Computed values

C4H14F5InN2 (space group Ibam) by r²SCAN + spin-orbit coupling => spin splitting of the valence band 0.00 meV, valence-band linear Rashba/Dresselhaus spin-splitting coefficient 0.00 eV Å, conduction band spin-splitting energy 0.00 meV, CB spin-splitting coefficient α 0.00 eV Å
YBiP2O8 (space group I-4m2) by r²SCAN + spin-orbit coupling => spin splitting of the valence band 0.00 meV, conduction band spin-splitting energy 100 meV
TcBaO4I (space group C2/m) by r²SCAN + spin-orbit coupling => spin splitting of the valence band 0.00 meV, valence-band linear Rashba/Dresselhaus spin-splitting coefficient 0.00 eV Å, conduction band spin-splitting energy 0.00 meV, CB spin-splitting coefficient α 0.00 eV Å
AlSr2H7 (space group C2/c) by r²SCAN + spin-orbit coupling => spin splitting of the valence band 0.00 meV, valence-band linear Rashba/Dresselhaus spin-splitting coefficient 0.00 eV Å, conduction band spin-splitting energy 0.00 meV, CB spin-splitting coefficient α 0.00 eV Å
germanium monoxide (space group Pbcm) by r²SCAN + spin-orbit coupling => spin splitting of the valence band 0.00 meV, valence-band linear Rashba/Dresselhaus spin-splitting coefficient 0.00 eV Å, conduction band spin-splitting energy 0.00 meV, CB spin-splitting coefficient α 0.00 eV Å
TiMgCu2Se4 (space group I-42m) by r²SCAN + spin-orbit coupling => spin splitting of the valence band 0.00 meV, valence-band linear Rashba/Dresselhaus spin-splitting coefficient 0.08 eV Å, conduction band spin-splitting energy 0.00 meV
NaTl2InI4 (space group P2/m) by r²SCAN + spin-orbit coupling => spin splitting of the valence band 0.00 meV, valence-band linear Rashba/Dresselhaus spin-splitting coefficient 0.00 eV Å, conduction band spin-splitting energy 0.00 meV, CB spin-splitting coefficient α 0.00 eV Å
MgY2S4 (space group Cmc2_1) by r²SCAN + spin-orbit coupling => spin splitting of the valence band 6 meV, conduction band spin-splitting energy 0.00 meV
Tl5AsS4Cl2 (space group Amm2) by r²SCAN + spin-orbit coupling => spin splitting of the valence band 0.00 meV, conduction band spin-splitting energy 0.00 meV
ScCuLa2S5 (space group Cmc2_1) by r²SCAN + spin-orbit coupling => spin splitting of the valence band 0.00 meV, valence-band linear Rashba/Dresselhaus spin-splitting coefficient 0.06 eV Å, conduction band spin-splitting energy 0.00 meV
C7H5ONS (space group P2_1) by r²SCAN + spin-orbit coupling => spin splitting of the valence band 0.00 meV, conduction band spin-splitting energy 0.00 meV
Rb2CaCuCl5 (space group Cmc21) by r²SCAN + spin-orbit coupling => spin splitting of the valence band 6 meV, valence-band linear Rashba/Dresselhaus spin-splitting coefficient 0.13 eV Å, conduction band spin-splitting energy 0.00 meV
C4H4O2N2 (space group P-1) by r²SCAN + spin-orbit coupling => spin splitting of the valence band 0.00 meV, valence-band linear Rashba/Dresselhaus spin-splitting coefficient 0.00 eV Å, conduction band spin-splitting energy 0.00 meV, CB spin-splitting coefficient α 0.00 eV Å
Mo2AcNaO8 (space group I-4) by r²SCAN + spin-orbit coupling => spin splitting of the valence band 0.00 meV, conduction band spin-splitting energy 1 meV
Ba2LaNbO6 (space group R-3) by r²SCAN + spin-orbit coupling => spin splitting of the valence band 0.00 meV, valence-band linear Rashba/Dresselhaus spin-splitting coefficient 0.00 eV Å, conduction band spin-splitting energy 0.00 meV, CB spin-splitting coefficient α 0.00 eV Å
UTl2Se2S2 (space group Immm) by r²SCAN + spin-orbit coupling => spin splitting of the valence band 0.00 meV, valence-band linear Rashba/Dresselhaus spin-splitting coefficient 0.00 eV Å, conduction band spin-splitting energy 0.00 meV, CB spin-splitting coefficient α 0.00 eV Å
Ba2Au2HgH6 (space group C2/m) by r²SCAN + spin-orbit coupling => spin splitting of the valence band 0.00 meV, valence-band linear Rashba/Dresselhaus spin-splitting coefficient 0.00 eV Å, conduction band spin-splitting energy 0.00 meV, CB spin-splitting coefficient α 0.00 eV Å
Li2HfZrO2N2 (space group P4/mmm) by r²SCAN + spin-orbit coupling => spin splitting of the valence band 0.00 meV, valence-band linear Rashba/Dresselhaus spin-splitting coefficient 0.00 eV Å, conduction band spin-splitting energy 0.00 meV, CB spin-splitting coefficient α 0.00 eV Å
SnBa4F10 (space group I4/m) by r²SCAN + spin-orbit coupling => spin splitting of the valence band 0.00 meV, valence-band linear Rashba/Dresselhaus spin-splitting coefficient 0.00 eV Å, conduction band spin-splitting energy 0.00 meV, CB spin-splitting coefficient α 0.00 eV Å
YSCl (space group Pmmn) by r²SCAN + spin-orbit coupling => spin splitting of the valence band 0.00 meV, valence-band linear Rashba/Dresselhaus spin-splitting coefficient 0.00 eV Å, conduction band spin-splitting energy 0.00 meV, CB spin-splitting coefficient α 0.00 eV Å
Rb3Na2ReO6 (space group C2/m) by r²SCAN + spin-orbit coupling => spin splitting of the valence band 0.00 meV, valence-band linear Rashba/Dresselhaus spin-splitting coefficient 0.00 eV Å, conduction band spin-splitting energy 0.00 meV, CB spin-splitting coefficient α 0.00 eV Å
Al2Rb4S5 (space group Pna2_1) by r²SCAN + spin-orbit coupling => spin splitting of the valence band 0.00 meV, conduction band spin-splitting energy 0.00 meV
MgB9N (space group R-3m) by r²SCAN + spin-orbit coupling => spin splitting of the valence band 0.00 meV, valence-band linear Rashba/Dresselhaus spin-splitting coefficient 0.00 eV Å, conduction band spin-splitting energy 0.00 meV, CB spin-splitting coefficient α 0.00 eV Å
triclinic rubidium dichromate (space group P-1) by r²SCAN + spin-orbit coupling => spin splitting of the valence band 0.00 meV, valence-band linear Rashba/Dresselhaus spin-splitting coefficient 0.00 eV Å, conduction band spin-splitting energy 0.00 meV, CB spin-splitting coefficient α 0.00 eV Å